- reaction Ru(PhEt)(chd)* → Ru(cyclo[CH2CHCHCHCHCH])(PhEt)* + H* on Ru(0001) precovered with 7.5 O per nm², 1.59 nm² cell, PhEt: ethylbenzene, chd: 1,3-cyclohexadiene: rev-vdW-DF2 (remark: this method missed its lab check on clean surfaces' barriers; any barrier to entering the layer is left out) Ea,app (from the gas-phase reactant) -1.07 eV
- C2H2* dissociation to 2 CH* on the Rh(111) surface covered with 6.0 CO per nm², surface cell area 1.01 nm²: RPBE//rev-vdW-DF2 (remark: any barrier to entering the layer is left out) Ea,app (from the gas-phase reactant) -1.24 eV
- reaction MoH2Cp2* → MoHCp2* + H* on Mo(110) precovered with 6.8 O per nm², surface cell area 1.75 nm²: r2SCAN+rVV10//rev-vdW-DF2 (remark: the same calculation in rev-vdW-DF2 missed its lab check on clean surfaces' barriers) Ea,app (from the gas-phase reactant) -3.97 eV, ETS(covered) − ETS(clean), both relative to the gas phase 0.64 eV
- reaction Ir(EtCp)(chd)* → Ir(chd)* + (EtCp)* on Ir(111) precovered with 1.2 (EtCp) per nm², 1.61 nm² cell, chd: 1,3-cyclohexadiene: rev-vdW-DF2 (remark: this method missed its lab check on clean surfaces' barriers; any barrier to entering the layer is left out; DFT didn't follow the whole path; the saddle is mainly another motion than the bond's breaking) Ea,app (from the gas-phase reactant) -0.30 eV